Simulation summary

Q: What does vdW-DF-cx give for Li4H3I in Pm-3m (remark: doubtful: the cell and its end members may not have kept one structure)?
A: The energy of mixing from LiH and LiI in the Fm-3m structure is 348.6 meV/atom.

Task: estimate the DFT-PBEsol result for Li<sub>2</sub>HI in No. 123 (remark: doubtful: the cell and its end members may not have kept one structure).
Answer: energy of mixing from LiH and LiI in the Fm-3m structure 297.9 meV/atom